Calculated properties

## K$_2$Hf$_3$O$_8$ (P2$_1$/m)
r2SCAN0, of the electrons alone, at long wavelengths results
birefringence: 0.126
refractive index: 1.643

## In$_3$MgN$_4$ (P-43m), (111) slab
r2SCAN+rVV10 results
surface energy: 1.73 J/m2

## MoB$_2$S$_4$ (P-3m1), (0001) slab
r2SCAN+rVV10 results
surface energy: 0.14 J/m2

## NbAgCs$_2$Te$_4$ (P-1), temperature: 300
Boltzmann equation in r2SCAN+rVV10 results
mean lattice thermal conductivity in r2SCAN with dispersion forces at 300 K: 0.28 W/(m K)
lattice thermal conductivity in its worst direction at 300 K by the Boltzmann equation in r2SCAN: 0.26 W/(m K)
ratio of the best direction's lattice thermal conductivity to the worst's at 300 K by the Boltzmann equation in r2SCAN: 1.15
mean width of the phonons, as a share of their frequency, at 300 K by the Boltzmann equation in r2SCAN: 5.69 %
share of the lattice thermal conductivity that is tunnelling between modes at 300 K by the Boltzmann equation in r2SCAN: 30.97 %

## Mo$_2$O$_{11}$P$_2$ (Cc)
r2SCAN+U results
formation energy: -2.12 eV/atom

## Pt$_3$Te$_2$ (R-3m)
r2SCAN+D4, from the Fermi surface results
mean plasma frequency: 5.42 eV

## HgAs$_2$O$_6$ (P-31m), (10-11) slab
DFT-r2SCAN results
surface energy: 0.79 J/m2

## IrCuO$_2$ (R-3m), temperature: 300
DFT-HSE06 results
lattice thermal conductivity along c at 300 K by the Boltzmann equation in HSE06: 70.47 W/(m K)

## Sn$_3$ZrO$_8$ (Immm)
DFT-r2SCAN results
mean linear thermal expansion at 300 K in the full quasi-harmonic approximation by r2SCAN: 3.2 10⁻⁶/K
share of the positive part of the expansion at 300 K that modes with a negative Grüneisen parameter cancel, by r2SCAN: 18 %
ratio of the lattice thermal conductivity to the linear expansion at 300 K in r2SCAN: 8.88 MW/m

## GaInZnCo (P4$_2$nm)
DFT-r2SCAN results
magnetic moment: 0.00 μB/atom

## NbTi$_4$C$_3$N$_2$ (R3m), spin-orbit: if heavy
DFT-r2SCAN results
logarithmic mean energy of the phonons that couple: 35.8 meV
London penetration depth without defects in r2SCAN, with any correction for spin-orbit coupling: 46 nm
coherence length without defects in r2SCAN, with any correction for spin-orbit coupling: 70 nm
spread of the superconducting gap over the Fermi surface in r2SCAN, with any correction for spin-orbit coupling: 38 %
product of λ and the phonons' mean square energy in r2SCAN, with any correction for spin-orbit coupling: 1283 meV²

## cinnabar (mercuric sulfide) (P3$_2$21)
DFT-HSE06 results
theoretical band gap: 2.21 eV
measured: band gap = 2.1 eV (red HgS)

## Ra$_2$SiO$_4$ (P-3m1), (0001) slab
DFT-r2SCAN results
remark: may be polar
surface energy: 1.21 J/m2

## V$_2$TiC$_3$ (P-3m1), spin-orbit: if heavy
linear response in r2SCAN results
electron-phonon coupling λ: 0.81

## InAg (Pm-3m)
r2SCAN+rVV10, from the Fermi surface results
mean plasma frequency: 9.11 eV

## CsGaSBr2 (P-1)
DFT-HSE06 results
theoretical least direct gap: 4.37 eV
theoretical band gap with spin-orbit coupling: 4.37 eV
density: 3.29 g/cm³
energy above competing phases: 10 meV/atom

## dicopper trioxide (Cu$_2$O$_3$) (Fdd2)
r2SCAN+U results
shear modulus: 54 GPa
Young's modulus: 141 GPa

## Al$_3$Cu$_2$Ac (P6/mmm)
DFT-r2SCAN results
magnetic moment: 0.00 μB/atom

## VTaCu$_2$Li$_4$S$_8$ (P-4m2)
DFT-HSE06 results
theoretical band gap: 2.57 eV

## lead palladium oxide (PbPdO$_2$) (Imma)
DFT-r2SCAN results
density: 9.41 g/cm³
energy above competing phases: -5 meV/atom
cohesive energy: 4.06 eV/atom
states at Fermi level: 0.01 per eV per atom

## α-tin(II) sulfide (Pnma)
r2SCAN+rVV10 results
formation energy: -0.52 eV/atom
measured: formation enthalpy = -100 kJ/mol (298 K)

## Al$_4$FeCr (P1)
DFT-r2SCAN results
formation energy: -0.14 eV/atom

## WNbKO$_6$ (F-43m), temperature: 600
self-consistent phonons (a learned potential corrected by r2SCAN+U, on DFT's structure as the potential relaxed it when warm) results
lowest static frequency in the superlattice at 600 K by SCPH in a potential corrected to r2SCAN+U: 31 cm⁻¹
static frequency of the softest mode that doubles the cell at 600 K by SCPH in a potential corrected to r2SCAN+U: 35 cm⁻¹
static frequency of the lowest optical mode at Γ at 600 K by SCPH in a potential corrected to r2SCAN+U: 51 cm⁻¹
static frequency of the lowest optical mode at Γ, if it's polar, at 600 K by SCPH in a potential corrected to r2SCAN+U: 51 cm⁻¹
anharmonicity σ at 600 K by SCPH in a potential corrected to r2SCAN+U: 0.58
volume at 600 K by SCPH in a potential corrected to r2SCAN+U: 13.41 Å³ per atom

## SnCdCu$_2$Se$_3$S (Cm)
Boltzmann equation in r2SCAN results
remark: without scattering by electrons
ratio of the best direction's lattice thermal conductivity to the worst's at 300 K by the Boltzmann equation in r2SCAN: 1.21
lattice thermal conductivity in its worst direction at 300 K by the Boltzmann equation in r2SCAN: 4.46 W/(m K)
mean lattice thermal conductivity in r2SCAN at 300 K: 4.85 W/(m K)

## HgTl$_2$S$_2$ (P-1)
r2SCAN+rVV10 results
volume: 27.5 Å³/atom

## Pb$_3$SbTe$_2$ (P-3m1)
r2SCAN+rVV10 results
plasma frequency along a: 4.30 eV
plasma frequency along b: 4.30 eV
plasma frequency along c: 3.78 eV
highest plasma frequency of any direction: 4.30 eV

## SnGeSi$_4$ (P-3m1)
Slack's formula on r2SCAN's elastic constants results
lattice thermal conductivity at 300 K by Slack's formula: 14.4 W/(m K)

## WTi$_3$ (Fm-3m), (100) slab
DFT-r2SCAN results
surface energy: 2.11 J/m2

## Mg4CrS5 (Cc)
DFT-HSE06 results
theoretical least direct gap: 1.99 eV

## Mo$_2$NaO$_4$ (P-1), temperature: 900, bands: hse06, carriers: electrons, doping: 19
strained cells' levels (r2SCAN, without spin-orbit coupling) results
electrons' deformation potential: 1.7 eV

## Pb$_4$Dy$_{12}$B$_3$C (Im-3m)
DFT-r2SCAN results
remark: 4f moments left out
magnetic moment: 0.00 μB/atom

## Mn$_2$Ge (P4/nmm)
DFT-r2SCAN results
largest atomic moment: 3.78 μB
magnetisation: 0.00 T
size of the spin polarisation at Fermi level: 0.00 %
lead of parallel spins over the best other order: -29 meV per magnetic atom